Calculations on Sb at the Σ7 (321)[-111] symmetric tilt grain boundary in bcc Mo (substituting for Mo 2.3 Å from the boundary plane, one solute atom per 0.93 nm²) with r²SCAN (remark: this method missed its lab check) yield a dopant or impurity segregation energy, bulk Mo substitutional site as zero (negative if trapped) of -0.57 eV.
With transition-state theory on RPBE//r²SCAN+rVV10, we obtain for the reaction SiH3* → SiH2* + H* (decomposition of an adsorbed fragment; the group's H moves to a surface N atom that is two bonds from its site, and its Si atom bonds to a surface In atom that is three or more bonds from its site) at two bonded surface atoms (In-H and N-SiH3) on otherwise clean InN(10$\bar{1}$0) surface (1.61 nm² cell) (remark: r2SCAN+rVV10 missed its lab check on barriers) a log10 of k in 1/s for the activated step at a temperature of 400 °C of 5.0, a log10 of k in 1/s for the activated step at a temperature of 550 °C of 6.4 and a log10 of k in 1/s for the activated step at a temperature of 700 °C of 7.4.
Calculations on a Sb-for-N substitution (SbN) in tungsten nitride (WN) (Pm$\bar{3}$m) with RPBE on r²SCAN geometries (remark: not checked against measurements) yield a dissolution energy of Sb with bulk Sb and N$_{2}$ as reference states of 6.86 eV.
Calculations on F on O's site next to Y on Hf's site in monoclinic HfO2 (P21/c) (in its lowest form at each charge) with DD-r²SCAN (remark: the supercell may bias an open shell's anisotropy; not checked against measurements) yield a lowest eigenvalue of the elastic dipole tensor in charge state -1, with the Fermi level at the VBM (positive for lattice expansion) of 8.8 eV, a middle principal elastic dipole moment at charge -1, Fermi level at VBM (sign convention: positive expands the crystal) of 10.6 eV and a largest eigenvalue of the defect force-dipole tensor at charge -1, with the Fermi level at the valence band edge (positive when the defect expands the lattice) of 16.2 eV.
Calculations on an ordered monolayer of the thiol C4H10S (R-SH → RS* + H*, R = butyl, H* on a surface anion) on bare (100) surface of MgO (4.55 molecules per nm², 2 per cell) with rev-vdW-DF2 (remark: protons moved, so the layer isn't quite the equation's product) yield a number of gauche torsions along the tails, N$_{g}$ of 0 per cell, a ⟨N$_{bonds}$⟩ (molecule–surface) of 1 per molecule and an avg. bond length, adsorbate S to substrate Mg of 2.71 Å.
Calculations on subsurface interstitial O in stepped Rh(211) (the most weakly bound atom of an adsorbed layer of 5.6 O atoms/nm² (4 per cell), with the others left on the surface, most stable site up to 2.15 Å deep) with rev-vdW-DF2 yield a height h of O above the top atoms of the bare surface of -2.56 Å, a closest oxygen–rhodium contact distance of 1.96 Å, a distance d_O–O to the nearest neighbouring O of the overlayer of 3.88 Å and a Bader charge of the oxygen atom of -0.81 e.
Calculations on the Ge-O pair (Ge$_\text{Zr}$–O$_\text{i}$) in monoclinic ZrO$_{2}$ (charge +1, spin 1/2, about C1 symmetry, nucleus: O with 3 Zr at 2.05 to 2.15 Å, 2.98 Å from the atom with the most spin) with r²SCAN on HSE06 geometries yield an eQV_zz/h at the ¹⁷O nucleus of 1.78 MHz and an integrated spin magnetization in the atom's Voronoi volume of 0.047 electrons.
With PBEsol ΔSCF on r²SCAN geometries, we obtain for an O atom (bonded to 2 W at 2.14 to 2.15 Å and 2 Hf at 2.26 to 2.40 Å; 3.1 Å from the defect's centre; 1.5 Å into the amorphous HfO2 from the electrode's outer plane) at N on O's site (1.3 Å outside the electrode's outer plane) in a stack of W(110)/a-HfO$_{2}$/W(110) stack with 6.2 extra O atoms per nm² (remark: atoms' shifts narrowly missed their lab check; one small model of the interface; the stack has a lower, rebuilt form; the oxide's binding energies are probably too high) an O 1s CEBE (zero at E$_{F}$, scale calibrated to one measured line) of 531.10 eV.
Calculations on one He atom in amorphous GeO2 (at one cell's lowest site, centred 2.9 Å from the nearest atom of the undisturbed glass, closest contact He to O 2.93 Å) with rev-vdW-DF2 on r²SCAN+rVV10 geometries (remark: not checked against measurements; a learned potential made the glass) yield a solution energy (relative to the free gas, negative if bound) of -0.05 eV.
Calculations on a Ga-for-Zn substitution (GaZn) in magnesium zinc selenide (MgZn$_{7}$Se$_{8}$) (F$\bar{4}$3m) (an ordered alloy, on the 24g site with 4 Se neighbours at a mean 2.46 Å) with DD-RSH-CAM (remark: a lower state may be missing; this method missed its lab check) yield a transition level (+1/-1) above E$_{v}$ of 3.04 eV and a transition level (+1/-1) below E$_{c}$ of 0.16 eV.
Calculations on Li migration by the vacancy mechanism in OsAl (Pm-3m) (on Al's site, paired with a vacancy of Al) with r²SCAN (remark: in the lowest pair an atom of Os has filled the Al vacancy and left its own site empty) yield a Q$_{Bader}$(Li), lowest-energy state of 0.83 e, a magnetic moment of Li in the lowest-energy state of 0 μB, a relaxation volume in the lowest-energy state of -2.9 Å^3, a shortest Li–Os interatomic distance in the most stable configuration of 2.56 Å and a shortest Li–Al interatomic distance in the most stable configuration of 2.91 Å.
With r²SCAN+rVV10, we obtain for WF$_{6}$ adsorbate on a fluorinated wz-ZnO(0001) slab with 5.6 bridging F per nm² (coverage 0.92 per nm², intact) (remark: the slab has an unscreened polarization field; at best metastable, as a reacted form is lower in r2SCAN+rVV10; a bond of the surface opens) a shortest F-Zn bond length between adsorbate and surface of 2.08 Å, a shortest W-F bond length between adsorbate and surface of 1.97 Å and a largest Δd(W-F) on adsorption of 0.172 Å.
With rev-vdW-DF2, we obtain for the transition state for inward diffusion of O at TiSi(210) with mixed Si/Ti termination (axes b < c < a, the most weakly bound atom of an adsorbed layer of 5.1 O atoms/nm² (5 per cell), with the others left on the surface, between its most stable site on the surface and that up to 2.15 Å deep) (remark: the saddle leads to a state with a displaced host atom) a maximum host-atom displacement induced by all O atoms in the cell of 0.72 Å and a host-lattice strain energy per cell due to all O atoms of 2.02 eV.
With r²SCAN+rVV10//rev-vdW-DF2, we obtain for SiI3OCH(CH2N(CH3)2)(CH3) adsorbed on Ni/Si-terminated NiSi(111) precovered with 10.4 O per nm² (1.54 nm² cell) (remark: the same calculation in rev-vdW-DF2 missed its lab check on clean surfaces; the surface itself rearranges; the layer rearranges into a lower form than its reference; an adsorbed state may be short-lived; the layer has a lower arrangement that the search missed; may include a further rebuilding of the surface) an adsorption energy E$_{ads}$ (negative = bound) of -2.48 eV.
Calculations on a surface Pd atom (bonded to 9 Pd, and to O of the adsorbate; 0.1 Å above the adsorbate-free surface's top heavy atom; one of 3 alike) beside intact adsorbed RuO4 on bare Pd(111) surface (coverage 0.95 per nm²) with PBEsol ΔSCF on r²SCAN+rVV10 geometries (remark: its lab check passed, but had no case like this) yield a binding energy of the Pd 3d5/2 photoemission line (zero at the Fermi level, calibrated using one measured line) of 335.34 eV and a Pd 3d5/2 binding energy shift relative to the substrate peak of 0.25 eV.
Calculations on a Ga atom (with a share of the trapped electrons; neighbours O at 1.91, 1.95 and 2.05 Å; nearest metal Zn at 2.39 Å; 2.9 Å from the defect) at interstitial H (charge -1; as a hydroxyl; nearest metals Ga at 2.4 Å, Ga at 2.6 Å, Ga at 2.9 Å, Zn at 3.0 Å and Ga at 3.1 Å) in amorphous Ga-Zn mixed oxide with a molar Ga-to-Zn ratio of 2:1 with r²SCAN (remark: a learned potential made the glass; metals trap two of the electrons) yield a s-electron gain inside the atomic sphere vs. the same atom with no defect of 0.19.
With RPBE//rev-vdW-DF2, we obtain for the N$_{2}$H$_{4}$* + F* → NH$_{2}$NH* + HF* step on the (100) surface of Ir (remark: a lower minimum lies just before the saddle) an E$_{a}$ relative to separately adsorbed reactants of 0.00 eV.
Calculations on interstitial H in amorphous In-Ga-Zn-O with an In:Ga:Zn atomic ratio of 5:1:3 (168-atom sample no. 2, Fermi level at the conduction band minimum, against ½H2) with DD-PBE0 (remark: a learned potential made the glass; the activation energy is too high, to judge by measurements) yield a formation plus migration energy for long-range diffusion, from the lowest-energy site, charge state +1 of 0.22 eV.
Calculations on the reaction Ru(acac)3* → Ru(acac)2* + acac* on Al-terminated RuAl(100) precovered with 22.3 Ru per nm² (1.61 nm² cell, acac: acetylacetonate) with harmonic transition-state theory on RPBE//rev-vdW-DF2 (remark: the barrier may be too high, as the path starts above the reactants' lowest state; the search may have missed a lower arrangement of the layer; only an estimate, as no saddle converged; may be too fast, as any rise to the separated fragments isn't counted) yield a log10 of the forward rate constant in s⁻¹ at 200 °C of 13.0, a log10 of the forward rate constant in s⁻¹ at 300 °C of 13.1, a log10 of the forward rate constant in s⁻¹ at 400 °C of 13.1 and a log₁₀ of the surface reaction probability per collision from the gas phase at 300 °C of 0.0.
Calculations on one N2 molecule in a-SiO_x with x = 1.75 (simulation cell: Si$_{40}$O$_{70}$) (at one cell's lowest site, centred 3.17 Å from the nearest atom of the undisturbed glass, closest contact N to O 3.17 Å, at rest) with r²SCAN+rVV10 (remark: the glass is a bond-switching model) yield a net molecular charge (Bader) of -0.01 e, a length of the intramolecular bond (r$_{intra}$) of 1.112 Å, a greatest distance moved by any atom of the glass of 0.03 Å and a distortion energy of the glass matrix of 0.00 eV.
Calculations on gaseous MeSH (name: methanethiol) with binary-encounter-Bethe (BEB) theory on G0W0 levels//ωB97X-D3(BJ) (remark: not checked against measurements) yield a total electron-impact ionization cross section at 10 eV of 0.0999 Å², a total electron-impact ionization cross section at 12 eV of 0.495 Å², a total electron-impact ionization cross section at 15 eV of 1.36 Å², a total electron-impact ionization cross section at 20 eV of 3.14 Å², a total electron-impact ionization cross section at 30 eV of 5.58 Å² and a total electron-impact ionization cross section at 50 eV of 7.33 Å².
With r²SCAN-D4//ωB97X-D3(BJ), we obtain for the product complex of the gas-phase protolysis Rh(Me-amd)(CO)2 + N2H4 → Rh(NH2NH)(CO)2 + HMe-amd (singlet; HMe-amd: N,N'-dimethylacetamidine, Me-amd: N,N'-dimethylacetamidinate) (remark: not checked against measurements) a ΔH_298 with respect to the isolated reactants of -32.9 kJ/mol.
With HISS, we obtain for a missing arsenic atom near the interface of Al$_{0.25}$Ga$_{0.75}$As coherently grown on GaAs(001) (9.2 Å into the GaAs from interface 1, at a site bonded to 4 Ga, Fermi level at the VBM of GaAs, against grey As) (remark: one site in one model; the defect moves or rebonds away from this site; not converged with the cell's size; not checked against measurements) an E$_{form}$(q = -2) of 6.52 eV and an E$_{form}$(q = -3) of 7.34 eV.
Calculations on an O atom (bonded to 2 In and 2 Ga; 3.35 Å from the defect) at interstitial H (charge -1; as a hydroxyl; nearest metals Ga at 2.6 Å, Ga at 2.6 Å, Ga at 2.8 Å, Ga at 2.8 Å and In at 3.0 Å) in amorphous In-Ga mixed oxide with a molar In-to-Ga ratio of 1:5 with r²SCAN (remark: not checked against measurements; a learned potential made the glass; the structure isn't a minimum in HSE06; metals trap two of the electrons, and in HSE06 such forms are almost never as stable as charge +1; includes a lasting rearrangement of the glass; without the cell's charged background, about 0.2 eV higher per unit of positive charge; with the core hole its sign may differ) yield an O 1s BE shift (initial state only) vs. mean O BE of the defect-free film of -0.46 eV and an initial-state contribution to the O 1s binding energy shift, referenced to the same atom with no defect present of 0.15 eV.